Simulation summary

| compound | symmetry | case | functional | surface energy per unit area [J m⁻²] |
|---|---|---|---|---|
| AlBiBa2SeS4 (010) | Pnma, No. 62 | - | r²SCAN+rVV10 | 0.55 |
| Mo2WC2O2 (0001) | R-3m, No. 166 | - | r2SCAN | 0.04 |
| Cu27Se16 (010) | Pm, No. 6 | - | r2SCAN | 0.31 |
| Ge2MoO6 | C2/c | (100) surface | r²SCAN+U | 0.63 |